Calculated properties

amorphous InGaO_x (In/Ga = 1/5), Ga atom (bonded to 5 O; 3.87 Å from the defect) at interstitial H (charge -1; as a hydroxyl; nearest metals Ga at 2.4 Å, Ga at 2.7 Å, In at 2.7 Å, Ga at 2.8 Å and In at 3.2 Å) / r2SCAN meta-GGA (remark: such values missed their lab check; a learned potential made the glass; it may ionize in a larger cell; metals trap two of the electrons, and in HSE06 such forms are almost never as stable as charge +1; the sign means little, as η is near 1) / quadrupole interaction constant C_Q of the ⁷¹Ga nucleus 10.4 MHz / electric field gradient asymmetry parameter 0.90
[Ru(C4H3O6)(OH)(H2O)2](aq), octahedral, triplet, ligand bound by 1 alcohol O and 2 carboxyl O, protonated at alcohol O; ligand, in any protonation state: L-tartrate / B3LYP-D4/C-PCM with 12 explicit outer waters / mean Ru–O bond length to the ligand's alcohol group 1.919 Å / average distance from ruthenium to the coordinated carboxyl oxygen 2.014 Å / mean Ru–O(hydroxido) bond length 1.902 Å / Ru–water bond distance (avg.) 2.083 Å / number of H-bonds donated by the solute to the outer waters 5 / nHB accepted from outer-shell waters 6
amorphous In-Zn oxide (In:Zn = 2:1), O atom (neighbours In at 2.21 Å (which has 5 O), In at 2.29 Å (5 O), In at 2.31 Å (5 O), In at 2.39 Å (5 O); 1.84 Å from the defect) at an O vacancy (charge +2; the missing O was bonded to 4 In and 1 Zn; nearest metals In at 2.3 Å, In at 2.3 Å, Zn at 2.4 Å, In at 2.4 Å and In at 2.5 Å), 1 eV broadening, energy scale calibrated to ZnO's measured peak / r²SCAN with a full core hole (remark: such values missed their lab check; a learned potential made the glass) / leading-edge position of the O K-edge XAS at σ_abs = 0.25 Mb 531.09 eV / absorption-weighted mean photon energy ⟨E⟩ at the O K edge from 528 to 548 eV 537.82 eV / photon energy of the 1st of 3 absorption maxima at the oxygen K edge 532.3 eV / O K-edge absorption peak energy (2nd of 3 peaks) 537.6 eV / position of the 3rd of 3 oxygen K-edge X-ray absorption peaks 543.0 eV
the reaction Ir(CH2CHCH2)(CO)3* → Ir(CO)3* + CH2CHCH2* on Ir(111) precovered with 3.1 CH2CHCH2 per nm², 1.61 nm² cell / harmonic transition-state theory on r²SCAN+rVV10//rev-vdW-DF2 (remark: the same calculation in rev-vdW-DF2 missed its lab check on clean surfaces' barriers; the barrier may be far too high, as the path may not begin at the reactant's lowest pose; may be too fast, as any rise to the separated fragments isn't counted) / log10 of the reactive sticking coefficient at 300 °C, neglecting site blocking by the layer 0.0
amorphous H12Si108 (a-Si:H, 10 at.% H), reaction Si-H + NH3 → Si-NH2 + H2 of one molecule with one Si-H bond, single Si–H bond (1.5 Å) chosen for a low TS energy, attacked Si with neighbours H at 1.50, Si at 2.32, Si at 2.36, Si at 2.37 Å, leaving H with 1 Si neighbours / r²SCAN+rVV10 (remark: a learned potential made the glass; some cells of the glass have a lower form) / zero-point energy correction to the pre-reaction complex energy (relative to the free gas and the empty glass) 0.07 eV / zero-point energy correction to the energy of reaction (from the gas-phase molecule and the empty glass, with the by-product released as free gas) -0.17 eV
amorphous In-Ga-Zn oxide (In:Ga:Zn = 1:3:2), O atom (bonded to 1 Ga and 2 Zn; to 2 Ga and 1 Zn without the defect; 2.74 Å from the defect) at an O vacancy holding one H (charge +1; as H on metal; the missing O was bonded to 1 Ga and 3 Zn; nearest metals Zn at 1.9 Å, Zn at 1.9 Å, Ga at 2.4 Å, Zn at 3.0 Å and Ga at 3.4 Å) / LAK on r²SCAN geometries (remark: such values missed their lab check; a learned potential made the glass) / C_Q(¹⁷O) 4.14 MHz
CHC(CH)O(ads) → CHCO(ads) + CH(ads) on mixed-terminated (Al/Ru) RuAl(110) / rev-vdW-DF2 (remark: not checked against measurements) / ΔE_rxn (species adsorbed separately) -0.67 eV
a free-standing (001) film of 6 cation layers cut from monoclinic (P21/c) ZrO2, 2×1 cell, bare, doped with 2 Lu for Zr and 1 O vacancy per 54 Å² cell, dopants in the second cation layer / r²SCAN+rVV10 (remark: not checked against measurements; includes a move of the O vacancy to the surface) / average bond-vector distortion on doping, cation layer 1 counted from the dopant side 0.41 Å / average bond-vector distortion on doping, cation layer 2 counted from the dopant side 0.28 Å / average bond-vector distortion on doping, cation layer 3 counted from the dopant side 0.05 Å / average bond-vector distortion on doping, cation layer 4 counted from the dopant side 0.02 Å / average bond-vector distortion on doping, cation layer 5 counted from the dopant side 0.01 Å / average bond-vector distortion on doping, cation layer 6 counted from the dopant side 0.01 Å
m-zirconia, (Hf_Zr–O_i) defect complex, charge -1, spin 1/2, about C1 symmetry, nucleus: Zr with 8 O at 2.07 to 2.36 Å, 2.21 Å from the atom with the most spin / HSE06 hybrid DFT (remark: this charge is never the stable one) / CQ(⁹¹Zr) 16.2 MHz / asymmetry parameter η 0.33 / net spin within the atom's Voronoi cell -0.015 electrons / s-orbital spin population in the atom's PAW sphere -0.003 electrons / p-projected spin magnetization within the atom's PAW sphere -0.001 electrons / d-orbital spin population in the atom's PAW sphere -0.010 electrons
GaAs (gallium arsenide) in F-43m, no. 216, substitutional Sn on the Ga site at the Ga-core 90° Shockley partial, Burgers vector 1/6⟨112⟩, line along ⟨110⟩, glide plane (111), core structure: glide set, with the double-period reconstruction, one defect per 16.0 Å of line / HSE06 on r²SCAN geometries (remark: the same calculation in r2SCAN missed its lab check in Si; includes the potential of a charged line, which depends on the cell) / segregation energy to the dislocation with EF at VBM + 0.45 eV, sign chosen so that positive means attraction 0.81 eV / segregation energy to the dislocation with EF at VBM + 1.19 eV, sign chosen so that positive means attraction 0.81 eV
N2H4 on the clean TiN(111) surface, Ti-terminated, molecular adsorption, coverage 1.08 nm⁻² / vdW-DF2 (remark: at best metastable, as a reacted form is lower in r2SCAN+rVV10) / d_min(N_ads-Ti_surf) 2.31 Å
hexagonal lanthanum oxide, (F_O–Y_La) defect complex, lowest-energy structure taken separately for each charge / HSE06 hybrid DFT (remark: not checked against measurements) / ΔE^f (q = -1, EF = Ev, hydrostatic, ΔV/V0 = -1.5%) 66 meV / ΔE^f (q = -1, EF = Ev, hydrostatic, ΔV/V0 = +1.5%) -78 meV / ΔE_form (-2% biaxial strain, (001) plane, q = -1, EF at VBM) 143 meV / ΔE_form (+2% biaxial strain, (001) plane, q = -1, EF at VBM) -265 meV / strain-induced shift in formation energy for the lowest-energy defect orientation, uniaxial stress along [100], -1% strain, q = -1, EF = E_VBM -39 meV / strain-induced shift in formation energy for the lowest-energy defect orientation, uniaxial stress along [100], +1% strain, q = -1, EF = E_VBM -47 meV
reaction of Al(C2H5)2F with HF to form Al(C2H5)F2 and C2H6 in the gas phase / CCSD(T)//ωB97X-D3(BJ) (remark: the same calculation in ωB97M-V missed its lab check on activation energies) / activation enthalpy at 298 K relative to the separated reactants on the singlet surface -21.5 kJ/mol
a shorted capacitor of wurtzite AlN (0001) between Pt(111) electrodes, 8 cation planes thick, fcc Pt strained to fit the film, abrupt single-domain model, with 1 N added for each outermost cation at its top interface, polarized toward the top interface / RPBE on r²SCAN+rVV10 geometries (remark: not checked against measurements; an electrode reconstructed; an electrode reconstructed in the reference capacitor) / change in electron barrier height at the top interface relative to the stoichiometric interface -1.11 eV
wurtzite GaN with Zn on 25% of the cation sites and Ge on 25% of the cation sites, stress-free, one quasi-random Ga24Zn12Ge12N48 cell, uniform polarization reversal through the layered hexagonal structure / HSE06 on r²SCAN+rVV10 geometries (remark: not checked against measurements) / ferroelectric switching barrier 461.4 meV per formula unit
diamond-cubic Ge in Fd-3m, Si on Ge's site next to Si on Ge's site, at the measured lattice, charge 0, D3d symmetry, local vibrational mode: the 3rd highest of 3, shared by the defect's Si and Si, 2-fold degenerate / r2SCAN meta-GGA / isotopic shift of the harmonic frequency on replacing both ²⁸Si atoms of the defect with ³⁰Si -9.4 cm^-1
β-silicon nitride, (Si_N–Ti_Si) defect complex, charge +2, Cs symmetry, atom: the defect's Si, with 4 N as neighbours / r2SCAN meta-GGA (remark: the ground state's spin is unsure) / Einstein wavenumber ν̃_E in the stiffest direction with the remaining atoms held fixed 711 cm^-1 / middle principal Einstein frequency of the atom with the rest of the lattice held fixed 584 cm^-1 / lowest principal Einstein frequency of the atom with the rest of the lattice held fixed 369 cm^-1
bcc Mo symmetric tilt Σ9 (114)/[1-10] GB with Ca solute, 1 solute atom per 0.84 nm² / r2SCAN meta-GGA (remark: not checked against measurements) / energy change on moving the solute from a substitutional site in bulk Mo to its most stable site on either fracture surface -4.49 eV
Ge DB (Ge_2Si back-bonded) near SiO2/relaxed Si0.25Ge0.75(001), 0.5 Å into the Si0.25Ge0.75 from interface 2, total charge 0, reaction: Ge-H + H′2 → Ge-H′ + HH′ / r²SCAN + harmonic transition-state theory (remark: one path at one site in one model; only H's modes are counted; no tunnelling; the same calculation in HSE06 missed its lab check) / forward H/D kinetic isotope effect at 125 °C 2.8 / forward H/D kinetic isotope effect at 400 °C 2.3 / KIE (kH/kD) of the reverse reaction at 125 °C 3.7 / KIE (kH/kD) of the reverse reaction at 400 °C 2.6
tetragonal (P42/nmc) phase of ZrO2 with cation-site La on 3.12% of cation sites and anion-site H on 1.56% of anion sites, fully relaxed Zr31LaO63H supercell, one special quasi-random structure / r²SCAN+rVV10 / effective number of nearest neighbors of La 7.7 / mean bond length at La sites 2.370 Å / effective number of nearest neighbors of Zr 6.6 / mean bond length at Zr sites 2.153 Å / effective number of nearest neighbors of O 3.3 / mean bond length at O sites 2.157 Å
distorted form of the adsorbate-free c-TaN(100) surface, surface Ta atom (bonded to 4 N, and to Cl of the adsorbate; 0.7 Å below the adsorbate-free surface's top heavy atom) beside reacted SiCl2 (split into ClSi (on N and Ta) and Cl (on Ta)), coverage 0.65 × 10¹⁴ cm⁻² / PBEsol ΔSCF on r²SCAN+rVV10 geometries (remark: its lab check passed, but had no case like this; the thin slab distorts; the surface is metastable, as it has a lower form; includes a rearrangement of the slab; the slab is probably too thin, so it may be 0.4 eV off; other products may be lower) / Ta 4f7/2 binding energy shift relative to the substrate peak -0.66 eV
Ni2Al3 in P-3m1, free-standing 1 nm thick (11-20) film, 5 atomic layers / r2SCAN meta-GGA / relaxed interlayer spacing d_1,2 (layers numbered from the top) 1.975 Å / relaxed interlayer spacing d_2,3 (layers numbered from the top) 2.005 Å / relaxed interlayer spacing d_3,4 (layers numbered from the top) 2.005 Å
sinoite (disilicon dinitride oxide), interstitial chromium diffusion, path: the lowest for long-range travel along one line, charge +2 / r2SCAN meta-GGA (remark: a rival form or path lies close; not checked against measurements) / migration volume ΔVm = ∂Em/∂P 0.1 Å³
gas-phase dissociation YH(tBu)2⁺ (rearranged) → YH(tBu)⁺ + tBu / ωB97M-V//ωB97X-D3(BJ) (remark: not checked against measurements) / reaction energy for dissociation at 0 K 1.38 eV
α-alumina in R-3c, no. 167, (C_O–La_Al) defect complex, charge -1, spin 1/2, about C1 symmetry, nucleus: Al with 5 O at 1.89 to 2.04 Å and 1 C at 1.96 Å, 1.96 Å from the atom with the most spin / PBEsol on HSE06 geometries (remark: the isotropic part lacks core polarization) / isotropic ²⁷Al HFCC -22.6 MHz / ²⁷Al anisotropic hyperfine constant b (A∥ = a + 2b) 1.68 MHz
W in Im-3m, Ni on W's site at the ⟨100⟩ edge dislocation, Burgers vector ⟨100⟩, line along ⟨011⟩, glide plane (011), one defect per 8.9 Å of line / GGA-PBEsol (remark: the same calculation in r2SCAN missed its lab check) / defect–dislocation interaction energy, with attraction counted as positive 2.54 eV
the reaction Al(CH3)2Cl* → Al(CH3)Cl* + CH3* on Al-terminated Al3Ti(110) precovered with 8.6 Br per nm², 1.4 nm² cell / harmonic transition-state theory on rev-vdW-DF2 (remark: this method missed its lab check on clean surfaces' barriers; the surface itself rearranges; the layer rearranges into a lower form than its reference; the layer has a lower arrangement that the search missed; counts from the reactant's rearranged layer; the top may be too high, as its layer is in a higher form than the reactant's; may include a further rebuilding of the surface; a lower path, on which other bonds change too, may exist; only an estimate, as no saddle converged; may be too fast, as any rise to the separated fragments isn't counted) / log10 of the rate constant of the forward reaction in s⁻¹ at 200 °C -34.4 / log10 of the rate constant of the forward reaction in s⁻¹ at 300 °C -26.4 / log10 of the rate constant of the forward reaction in s⁻¹ at 400 °C -20.8
fluorinated β-Ga2O3(010) with 11.6 F/nm², reaction Ga* + 3 F* + 3 Htfac(g) → Ga vacancy + Ga(tfac)3(g) + 3 HF(g) (tfac = trifluoroacetylacetonate) at a top Ga atom (originally bonded to 3 F and 2 O), cell area 1.37 nm² / r²SCAN+rVV10 (remark: this method missed its lab check on which materials etch; the surface is metastable, as it has a lower form) / overall energy of reaction per atom etched 3.55 eV
hydrogen-covered silicon (110), band of the Ge-H stretch of GeH bonded to three Si (2 modes per cell) at the reacting site before the step H* + H* → H2(g) (at two top atoms that face each other across a trough (Ge-H and Ge-H)), simulation cell of 1.3 nm² / GGA-PBEsol / average interatomic distance in the bonds that stretch 1.548 Å
4H-SiC in P63mc, Be on Si's site next to Ti on Si's site, 4H polytype, charge -1, spin 1/2, on the hexagonal site of Si and the quasi-cubic site of Si, about C1 symmetry, nucleus: Si with 4 C at 1.86 to 1.90 Å, 1.86 Å from the atom with the most spin, the 2nd highest in isotropic coupling's size of 3 such / r²SCAN on HSE06 geometries (remark: the isotropic part lacks core polarization) / ²⁹Si isotropic hyperfine coupling constant 24.9 MHz / ²⁹Si anisotropic HFCC A_aniso (A∥ = A_iso + 2A_aniso) 0.63 MHz
α-cristobalite SiO2(101) with 4.9 single silanols per nm², P atom (in C4H12N2P; bonded to 2 N, and to O of the surface) of the adsorbed product of the step O-H* + P(NMe2)3 → O-P(NMe2)2* + HNMe2, coverage 0.61 per nm² / HSE06 ΔSCF on r²SCAN+rVV10 geometries (remark: not checked against measurements; the product may have lower forms) / core-level P 2p3/2 binding-energy shift (relative to P bonded to 3 N in gaseous P(NMe2)3) 1.43 eV
gaseous BiMe, name: methylbismuth / binary-encounter-Bethe (BEB) theory on G0W0 levels//ωB97X-D3(BJ) (remark: not checked against measurements) / total cross section for ionization by electron impact at 70 eV 8.69 Å² / total cross section for ionization by electron impact at 100 eV 7.93 Å² / total cross section for ionization by electron impact at 200 eV 5.76 Å² / total cross section for ionization by electron impact at 500 eV 3.16 Å² / total cross section for ionization by electron impact at 1000 eV 1.87 Å²